DFT results

The reaction RuCp2 → Ru(C5H5)* + C5H5* (with further changes of bonds, opening one of the surface's Si-Si bonds; RuCp2 = bis(cyclopentadienyl)ruthenium) on Si(100)-(2×1), with one H on each dimer atom (1.18 nm² cell) was studied in r2SCAN+rVV10 (remark: other bonds change too), where its newly formed Ru-Si bond length in the product equals 2.39 Å and its newly formed C-Si bond length in the product equals 1.97 Å. the protolytic equilibrium [Ti(OH)3(H2O)3] ⇌ H⁺ + [Ti(OH)4(H2O)]⁻ + H2O in aqueous medium was studied in PBE0-D3(BJ)/SMD//B3LYP-D4 with no outer waters and a literature proton hydration energy (remark: the same calculation in ωB97M-V/SMD missed its lab check; the method's mean absolute error on like measurements is 4.1 log units), where its acid dissociation constant (pKa) at 25 °C equals 10.7. Within rev-vdW-DF2//r2SCAN+rVV10, the etch reaction ZnF2(s) + 2 HBr(g) → ZnBr2(g) + 2 HF(g) of ZnF2 in its bulk form (P42/mnm) (remark: only r2SCAN+rVV10 has a lab check's verdict) is found to have an energy change of the overall reaction per etched atom of 0.64 eV. Ge on N's site in wurtzite GaN (P63mc) (charge 0, spin 1/2, about C1 symmetry, nucleus: Ga with 3 N at 1.93 to 1.96 Å and 1 Ge at 2.26 Å, 2.26 Å from the atom with the most spin) was studied in r2SCAN on HSE06 geometries, where its nuclear quadrupole coupling constant (NQCC) of gallium-69 equals 10.3 MHz and its ∫(ρ↑ − ρ↓) dV over the atom's Voronoi cell equals 0.036 electrons. The reaction O-H* + CoCp2 → O-Co(C5H5)* + CpH (CoCp2 = bis(cyclopentadienyl)cobalt) at a full inhibitor layer of acetic acid (bound by AcOH + OH* → C2H3O2* + H2O; 0.7 per nm²) on methylated amorphous SiO2 as a model for SiOCH, with 2.8 Si–CH3 nm⁻² and 1.4 OH nm⁻² (lateral cell area: 1.45 nm²) was studied in rev-vdW-DF2//r2SCAN+rVV10 (remark: not checked against measurements; from a constrained structure, not a true saddle; one patch of a glass that a learned potential made; the slab may have a lower form; the true top may be higher), where its TS energy relative to separated reactants equals 1.16 eV, its activation energy from the adsorbed state equals 1.70 eV and its ΔE_TS = E_TS(with inhibitor) − E_TS(without inhibitor), best site on each surface equals 0.57 eV. Within DFT (r2SCAN), an O atom (bonded to 2 In, 1 Ga and 1 Zn; 3.81 Å from the defect) at interstitial H (charge +1; as a hydroxyl; nearest metals Zn at 2.2 Å, Zn at 2.4 Å, In at 2.5 Å, Ga at 2.7 Å and Ga at 2.8 Å) in amorphous InGaZnO4 (a-InGaZnO4) (remark: such values missed their lab check; a learned potential made the glass) is found to have a ¹⁷O C_Q of 2.33 MHz and an EFG asymmetry parameter η of 0.69. bond breaking in a free WF molecule to give neutral W and F atoms was studied in CCSD(T)//ωB97X-D3(BJ) (remark: not checked against measurements; a ground state's spin is unsure), where its bond dissociation energy (BDE) at 0 K equals 5.34 eV. a 6-atom Ni cluster on bare β-Si3N4(0001) (putative global minimum, unreacted with the surface) was studied in rev-vdW-DF2 (remark: the same calculation in r2SCAN+rVV10 missed its lab check; the program warned about an electronic state; the surface is metastable, as it has a lower form), where its per-atom atomization energy of the supported cluster, to free atoms and the bare surface equals 4.53 eV. Within r2SCAN+rVV10, Zn adatom on freestanding N-doped divacancy graphene with 4 N atoms substituted at the vacancy edge (initial adsorption site, periodic layer of 70 atoms per supercell) is found to have a WF, atom side of 4.15 eV. Within HSE06 ΔSCF on r2SCAN+rVV10 geometries, an I atom (bonded to Hf of the surface; accepting an H bond from O) of reacted HI (split into I (on Hf) and H (on O)) on monoclinic HfO2(-111) hydroxylated to 2.3 bridged and 2.3 terminal OH groups/nm² (0.76 nm⁻² coverage) (remark: its lab check passed, but had no case like this; other products may be lower) is found to have an I 3d5/2 core-level binding energy (CLBE, from the surface's pre-adsorption vacuum level, aligned to one measured peak) of 623.65 eV. Atomic oxygen adsorbed on the (111) surface of Cu (Fm-3m) (unreconstructed vicinal (557), A-type steps, 12.4 Å terraces, one O per 7.6 Å of step, O in an hcp site at the step, bound to 2 edge and 1 terrace Cu atoms) was studied in DFT (PBEsol) (remark: not checked against measurements), where its energy relative to the most stable terrace site equals -0.21 eV. SbF(OH)5⁻ (aq) (singlet state, octahedral geometry) was studied in ωB97M-V/SMD//B3LYP-D4 with no outer waters, where its Sb–F Wiberg bond index equals 0.43, its lowest Sb–OH Wiberg bond index equals 0.57 and its highest WBI among the Sb–OH bonds equals 0.59. Within PBEsol on r2SCAN+rVV10 geometries, an MFM capacitor at V = 0 (film: Pca21 Hf0.5Zr0.5O2 (001), both electrodes: TiN (111) with Ti termination) (8 cation planes thick, ordered alloy, rock-salt TiN strained to fit the film, abrupt single-domain model, polarization counted from cubic fluorite, with 1/6 O added for each outermost cation at its top interface) (remark: not checked against measurements; sensitive to spin; such voltages were far off in lab checks, mostly with the wrong sign) is found to have a (φ_n^top − φ_n^bottom)/e at zero displacement field of 0.11 V. Within LAK on r2SCAN geometries, an O atom (neighbours Ga at 1.88 Å (which has 5 O), Ga at 1.89 Å (3 O), Ga at 1.95 Å (6 O); 3.36 Å from the defect) at an O vacancy (charge +1; the missing O was bonded to 2 Ga; nearest metals Ga at 1.9 Å, Ga at 2.9 Å, Ga at 3.1 Å, Ga at 3.4 Å and Ga at 3.5 Å) in amorphous Ga2O3 (a-Ga2O3) (remark: a learned potential made the glass; this form is never the stable one in HSE06) is found to have a N_s↑ − N_s↓ in the atom's PAW sphere of 0.005 electrons and a p-projected spin density integrated over the atomic PAW sphere of 0.070 electrons. Within PBE0-D3(BJ)//ωB97X-D3(BJ), the gas-phase ion-pair formation e⁻ + CH2FCH=CH2 → CH2FCHCH⁺ (rearranged) + H⁻ + e⁻ (parent molecule: 3-fluoropropene) (remark: not checked against measurements) is found to have a thermochemical threshold at 0 K of 11.96 eV. Within hybrid DFT (HSE06), the Va_Hf defect in hafnon (HfSiO4) (charge -3, spin 1/2, about Cs symmetry, nucleus: O with 1 Si at 1.69 Å and 1 Hf at 2.35 Å, with the most spin) (remark: this charge is never the stable one) is found to have a smallest-magnitude principal value of the ¹⁷O hyperfine tensor of 89.6 MHz, an oxygen-17 hyperfine interaction tensor eigenvalue with the middle absolute value of 92.9 MHz, a principal component of A(¹⁷O) with the largest absolute value of -299 MHz and a core contribution to the ¹⁷O Fermi contact term of 110 MHz. the oxidation of the Si-Si bond in the silicon cluster model Si(OH)3-SiH3 by aqueous H2O2/HCl (3 extra waters included explicitly, relative to the preassociated etchant at 1 M, multistep oxidation path) was studied in LC-ωPBE-D3(BJ)/SMD//B3LYP-D4 (remark: this method missed its lab check), where its free energy of the product complex with respect to the isolated reactants at 25 °C equals -530.6 kJ mol⁻¹. An N atom (bonded to 2 N, and to Rh of the surface) of intact adsorbed benzotriazole on bare Rh(111) (coverage 1.01 per nm²) was studied in PBEsol ΔSCF on r2SCAN+rVV10 geometries (remark: not checked against measurements), where its core-level N 1s binding-energy shift (relative to N bonded to 2 N in gaseous benzotriazole, after adding the adsorbate-free surface's work function) equals -1.58 eV. COOH(ads) → CO2(ads) + H(ads) on the Mo(321) surface was studied in RPBE//rev-vdW-DF2 (remark: not checked against measurements), where its reaction energy with each species adsorbed separately equals -0.97 eV. Within rev-vdW-DF2, COOH adsorbed on Ru(0001) precovered with 1.9 (EtCp) per nm² (1.59 nm² cell) is found to have a shortest adsorbate-to-substrate O–Ru bond distance of 2.19 Å, a shortest adsorbate-to-substrate C–Ru bond distance of 2.02 Å, a longest O-C bond length in the adsorbate of 1.36 Å and an O-H bond length of the adsorbed species of 0.98 Å. Within RPBE//rev-vdW-DF2, the surface reaction TaBr5(ads) + AlH2(ads) → TaBr4(ads) + AlH2Br(ads) on Al-terminated Al3Ta(110) (remark: this method puts whole depositions too far uphill) is found to have a reaction energy with each species adsorbed separately of -1.68 eV. Within PBE0-D3(BJ)/SMD//B3LYP-D4, Si–O bond breaking by HF(aq) in the oxide of SiGe modeled as a SiF3-OGe(OH)3 cluster (associative pathway, 3 additional explicit waters, etchant concentration 1 mol/L) (remark: this method missed its lab check) is found to have a free energy of adduct intermediate IM3 with respect to the isolated reactants at 25 °C of 8.5 kJ mol⁻¹, a ΔG(separated reactants → adduct Int4) at 25 °C of 22.4 kJ mol⁻¹, a Gibbs free energy of the fifth transition state (Si–O bond cleavage) relative to the separated reactants at 25 °C of 26.0 kJ mol⁻¹ and a free energy of the product complex with respect to the isolated reactants at 25 °C of 1.5 kJ mol⁻¹. An O atom (bonded to 2 In and 1 Ga; 2.67 Å from the defect) at interstitial H (charge +1; as a hydroxyl; nearest metals Ga at 2.4 Å, In at 2.4 Å, Ga at 2.6 Å, Ga at 2.6 Å and In at 2.8 Å) in amorphous In-Ga oxide (In:Ga = 2:1) was studied in HSE06 on r2SCAN geometries (remark: such values missed their lab check; a learned potential made the glass; includes a lasting rearrangement of the glass), where its ¹⁷O C_Q equals 4.37 MHz. Within ωB97M-V without VV10//ωB97X-D3(BJ), gaseous RhO2 (name: rhodium dioxide) is found to have a dipole moment μ of 1.11 D. One H2O molecule in non-crystalline Y2O3 (most favorable site in one cell, center to nearest glass atom 2.21 Å before insertion, shortest contact after insertion 1.43 Å for H–O, no thermal motion) was studied in r2SCAN+rVV10 (remark: a learned potential made the glass; for the intact gas, which may also react with the glass), where its 7th highest harmonic frequency of the guest (host atoms fixed) equals 430 cm-1, its 8th highest harmonic frequency of the guest (host atoms fixed) equals 300 cm-1 and its 9th highest harmonic frequency of the guest (host atoms fixed) equals 260 cm-1. Within PBE0-D3(BJ)/SMD//B3LYP-D4, the Si-N cleavage reaction in the SiN_x wet etch by aqueous H3PO4 (model cluster Si(NHSiH3)3-NH2) (associative pathway, 3 additional explicit waters, etchant concentration 1 mol/L) (remark: this method missed its lab check) is found to have a relative Gibbs energy of the pre-reactive complex (25 °C, separated reactants as zero) of -11.8 kJ mol⁻¹, a Gibbs free energy of the first transition state (Si-O bond formation) relative to the separated reactants at 25 °C of 18.8 kJ mol⁻¹, a free energy of intermediate 1 (adduct) at 25 °C with respect to the separated reactants of -24.8 kJ mol⁻¹, a Gibbs free energy of the second transition state (H transfer) relative to the separated reactants at 25 °C of -25.8 kJ mol⁻¹, a relative Gibbs energy of the adduct INT2 (25 °C, separated reactants as zero) of -31.5 kJ mol⁻¹ and a ΔG‡ for Si-N bond cleavage via TS3 measured from the separated reactants at 25 °C of -6.3 kJ mol⁻¹. gaseous Ta(SiMe3)Cl4⁻ (doublet, anion of: tetrachloro(trimethylsilyl)tantalum) was studied in ωB97X-D3(BJ), where its largest Cl–Ta–Si bond angle equals 106 deg. Within rev-vdW-DF2 on r2SCAN+rVV10 geometries, the reaction Si-O + HBr → Si-Br + H-O of one molecule with one Si-O bond in carbon-doped oxide (SiCOH) with one CH3 per Si (amorphous Si22C22O33H66 model) (at one 1.64 Å bond picked for a low transition state, with the attacked Si bonded to O at 1.61, O at 1.64, O at 1.64 and C at 1.84 Å, and the leaving O to 2 Si at an angle of 127° to the bond) (remark: barely checked against measurements; the glass is a bond-switching model; probably about 0.2 eV too low, to judge by coupled cluster on molecules) is found to have an energy of the activated complex relative to the free gas and the bare glass of 0.82 eV and an E_act with respect to the molecule's most favorable state next to the bond of 1.33 eV. A suspended (110)-oriented film, 1.41 nm in thickness, of CuAl2 intermetallic (I4/mcm) (13-layer slab, Al-terminated on both sides, outermost Al–Al interlayer spacing 1.35 Å before relaxation, transport along [001] at 300 K) was studied in PBEsol on rescaled r2SCAN geometries (remark: not checked against measurements), where its G_ball/W (ΔE_F = -0.2 eV) equals 13.9 G₀/nm, its G_ball/W (ΔE_F = -0.1 eV) equals 13.3 G₀/nm, its G_ball/W (ΔE_F = +0.1 eV) equals 14.9 G₀/nm and its G_ball/W (ΔE_F = +0.2 eV) equals 14.5 G₀/nm. Within a collision-limit estimate on r2SCAN-D4//PBE0-D3(BJ) with Lindemann falloff, the gas-phase reaction Mo((CH3)3CN)2(N(CH3)2)2 → Mo((CH3)3CN)2(N(CH3)2) + N(CH3)2 (remark: not checked against measurements) is found to have a log10 of the upper-bound first-order rate constant (s⁻¹) at 300 °C under 100 Pa of N2 of -6.7. Within B3LYP-D4/C-PCM, the second transition state in the aqueous oxidation of the Ge-Si bond of GeH2(SiH3)-SiH3 (a cluster model of SiGe) by HO2⁻ (no further explicit waters, etchant at 1 mol/L, multistep oxidation; at this point: Ge-O forms, Ge-Si breaks and O-O breaks) is found to have a length of the Ge–Si bond to the leaving group of 2.606 Å, a magnitude of the unstable-mode frequency of 401 cm-1, a Ge-O distance (forming bond) of 2.624 Å and an angle between the incoming and leaving groups at the reaction center of 39 deg. Within ωB97M-V//r2SCAN+rVV10, the reaction Zn (adatom) + Ga (top layer) → Zn (top layer) + Ga (adatom) (incorporation of an adatom) on clean GaN (11-20) facet (1.14 nm² slab cell) (remark: not checked against measurements) is found to have an incorporation energy ΔE (exothermic negative) of 0.25 eV.